Crystal & Space group & Case & Functional & Remark & Result \\
\hline
Hf2WS5Te & P3m1 & - & r2SCAN+rVV10 & doubtful & DOS near E_F (about ±0.2 eV) 0.245 states/eV per atom \\
In1 Po2 Y1 & R-3m, no. 166 & - & PBEsol & - & lowest optical-branch frequency at the BZ center (negative for an imaginary mode) 57.38 cm-1 \\
In2 Mg1 Se2 Te2 & C2, no. 5 & biaxially strained by -3.6% in the (001) plane & LDA & - & computed E_g 0.8 eV \\
Fe1 In1 Mn1 V1 & F-43m, no. 216 & - & MS-PBEl & doubtful & DOS near E_F (about ±0.2 eV) 0.904 states/eV per atom; average band velocity magnitude at E_F 2.242 10⁵ m/s; spin polarisation near the Fermi level -40.42 %; largest atomic spin magnetic moment 3.599 Bohr magnetons \\
RbNdS2 & R-3m & - & TASK & - & largest atomic spin magnetic moment 2.990 Bohr magnetons \\
yttrium pyrosilicate & Fd-3m, no. 227 & under uniaxial strain of +0.5% in the [110] direction & SCAN & doubtful & reciprocal of the direction-averaged inverse hole effective mass 1.494 m_0 \\
As1 Ga2 In2 Sb3 & P3m1, no. 156 & - & r2SCAN & - & E_form -0.2 eV atom⁻¹ \\
Na2 Se3 Si1 & Cmc21, no. 36 & under biaxial strain of +1% in the (001) plane, other dimensions fixed & HSE06 & - & computed minimum vertical band gap 3.378 eV; reciprocal of the direction-averaged inverse hole effective mass 1.017 m_0; energy relative to the unstrained structure 0.649 meV atom⁻¹; mean in-plane stress (negative in compression) 0.609 GPa \\
CoPd2NiGe8 & C2 & - & MS-B86bl & - & DOS near E_F (about ±0.4 eV) 0.356 states/eV per atom \\
LiTaO2 & P-6m2 & - & PBEsol & - & E_form -1.9 eV atom⁻¹ \\
Al4 Nb1 Pt2 W2 & C222, no. 21 & - & PBEsol & without LO-TO splitting & ω_max(Γ) 372 cm-1 \\
rutile vanadium dioxide & - & under uniaxial strain of -0.75% in the [110] direction & r2SCAN & - & mean ε_trans 0.107 % \\